Simulation summary

Formula & Space group & Case & Theory & Remark & Result \\
\hline
Cd4OS3 & Pmn21 & (110) surface plane, CdO-terminated, with Cd beneath & r2SCAN & - & surface energy γ 0.52 J/m² \\
Hf7TiO16 & P-1 & (001) surface, ending in 2 O over 2 Hf, 2 O, 2 O, 2 Hf and 2 O and, on the other side, ending in 2 O over HfTi & r2SCAN & - & averaged surface energy E_surf 1.58 J/m²; occupied surface-state energy relative to the VBM 0.21 eV; half the trace of the mean surface stress tensor (tensile positive) 1.9 N/m \\
lead zirconium oxide & R-3 & (0001) surface plane, Pb-terminated, with 3 O beneath & r2SCAN+rVV10 & - & out-of-plane displacement of outer lead atoms (positive away from the slab centre) -0.01 angstrom \\
diamond cubic elemental silicon & - & C–vacancy pair & HSE06 & shallow levels aren't counted & highest stable q 1 e; lowest stable charge state -2 e \\
CaMn2O4 & Pbcm & (010) surface plane, terminated by a half-occupied layer of O, with O beneath & r2SCAN+U & - & surface energy γ 1.85 J/m² \\
PdPtAgZn & P4mm & (001) surface plane, Ag-terminated, with Pt beneath & r2SCAN & - & electron work function 4.23 eV \\
tetragonal scheelite bismuth orthovanadate & - & H interstitial & r2SCAN with HSE06 band edges & - & no-phonon line energy for hole trapping by the defect in charge state 0 2.43 eV; reorganization energy for hole capture by the q = 0 defect 0.86 eV; ⟨ħω⟩ (h⁺ capture, initial q = 0) 76 meV; Huang–Rhys factor S (lower bound, hole capture, q = 0) 11.3; classical barrier height Eb for nonradiative h⁺ capture at q = 0 0.72 eV; luminescence peak if a centre of charge 0 captures a hole radiatively 1.57 eV \\
Ca6SnO8 & Fm-3m & Ca antisite on the Sn site, Δμ at the growth limit of lowest defect ΔHf & r2SCAN with HSE06 band edges & further charges may be stable & formation energy for EF in the middle of the band gap 1.86 eV \\
Er6CoBr10 & P-1 & (010) surface, ending in Br over Br and Er & r2SCAN+rVV10 & 4f levels left out & average surface stress (fxx + fyy)/2 (positive in tension) 0.0 N/m \\
HfPdSb & Pnma & dilute La solute & r2SCAN & it replaces Hf; with a chemical potential of -0.6 eV for the replaced atom & dissolution energy from the elemental solute -1.63 eV \\
hafnium pyroarsenate & P21/c & H interstitial, Δμ at the growth limit of lowest defect ΔHf & r2SCAN with HSE06 band edges & - & formation energy for EF in the middle of the band gap 0.64 eV \\
BaPdS2 & Cmcm & Ba/Pd site exchange, charge: 0 & r2SCAN+rVV10 & ends as another defect, in which an exchanged atom lies far from the site that it was given & E_f (close antisite pair) 2.39 eV \\
AuAlTe2 & Ibam & H interstitial & r2SCAN+rVV10 with HSE06 band edges & - & no-phonon line energy for hole trapping by the defect in charge state 0 1.01 eV; reorganization energy for hole capture by the q = 0 defect 0.10 eV; luminescence peak if a centre of charge 0 captures a hole radiatively 0.91 eV; emission FWHM at room temperature for hole capture in charge state 0 0.18 eV \\
BaTe2O6 & Cmcm & H interstitial & r2SCAN with HSE06 band edges & further charges may be stable & (1+/1−) level relative to the valence band maximum 2.43 eV; (1+/1−) level's depth below the conduction band minimum 0.90 eV \\
tetragonal lead titanium oxide & P4mm & Ru interstitial & HSE06 & further charges may be stable & (1+/0) level relative to the valence band maximum 1.75 eV; (1+/0) level's depth below the conduction band minimum 1.37 eV \\
Nb2NiRuSn2 & I-42d & H interstitial, Δμ at the growth limit of lowest defect ΔHf & r2SCAN with HSE06 band edges & - & formation energy for EF in the middle of the band gap 0.77 eV \\